* hexagonal LiNbO2 in P63/mmc, +1.5% [1-100] uniaxial strain: B3PW91 calculated direct gap Eg,dir 2.695 eV
* monoclinic RuO4 in C2/c, +2% biaxial strain in (001), no Poisson relaxation: HSE06+D3 calculated band gap Eg 3.94 eV
* tetragonal MgMnSe2 in P-4m2, -1% (001) biaxial strain: LDA magnetic moment per atom 1.25 μB per atom
* Au2Ni2In2BiSb in Pm, on the lattice of Co2Ni2In2BiSb: GGA-PBEsol near-Fermi-level density of states (DOS, window half-width ≈ 0.2 eV) 0.414 states/eV per atom
* BeZnPb2As4 in I-42m: MACE-MPA-0 (machine-learned potential) elastic constant C44 24.49 GPa, Poisson's ratio νH in the Hill approximation 0.350, longitudinal wave speed cL in a polycrystal 3.638 km/s, vt (polycrystal) 1.745 km/s, Debye temperature from elastic constants 198.6 K
* orthorhombic Y4Pt3Ga in Pmm2, -2% (001) biaxial strain: GGA-PBEsol mean atomic volume 21.4 Å^3/atom
* hexagonal NiRu7 in P-6m2, -1% (10-10) biaxial strain: GFN1-xTB (tight binding) mean atomic volume 13.7 Å^3/atom
* InGaAsSb in P3m1: r²SCAN near-Fermi-level density of states (DOS, window half-width ≈ 0.2 eV) 0.081 states/eV per atom
* Pb7Se3Te4 in R-3m, -1.6% uniaxial strain along [0001]: PET-OMAD-S (machine-learned potential) mean atomic volume 31.1 Å^3/atom
* hexagonal MnFe3 in P63/mmc: AM05 near-Fermi-level density of states (DOS, window half-width ≈ 0.2 eV) 1.180 states/eV per atom, maximum site-projected spin moment 0.000 Bohr magnetons
* hexagonal Pt2Si, +4.5% shear, axes [1-100] and [11-20]: r²SCAN average nearest-neighbor distance 2.401 Å, shortest center-to-vertex distance in the Pt coordination polyhedron 2.346 Å, maximum distance from Pt to its first-shell neighbors 2.881 Å
* tetragonal LaFe2Zn2C in P4/mmm, lattice fixed to that of LaRu2Zn2C: GGA-PBEsol near-Fermi-level density of states (DOS, window half-width ≈ 0.2 eV) 0.942 states/eV per atom, near-EF spin polarization -52.07 %, modulus of rigidity (Hill average) 44.86 GPa, VRH Young's modulus 113.7 GPa, elastic constant C11 126.1 GPa, elastic constant C12 46.78 GPa
* monoclinic MgSn2PbTe4 in P2/m: PET-MAD-S 1.6 (machine-learned potential) formation energy from the elements -0.49 eV/atom
* orthorhombic Sc4Te3Se in Cmmm, +2.4% [100] uniaxial strain: GGA-PBEsol mean atomic volume 23.3 Å^3/atom
* monoclinic Mg3InHf4Co6 in Pm: PET-OMat-S (machine-learned potential) mean atomic volume 16.4 Å^3/atom
* CoPdSe3 in R3c: GGA-PBEsol mean atomic volume 17.9 Å^3/atom